ordered Ni3Ga0.2Al0.8 [P4/mmm, No. 123] by r²SCAN -> computed E_gap 0.00 eV
ZnVF6 [P-1, No. 2] by HSE06 -> computed E_gap 3.27 eV
RbKCrO3 [P-1] by HSE06 -> computed E_gap 3.38 eV
BiSc6S4 [Cmcm] by HSE06 -> computed E_gap 0.00 eV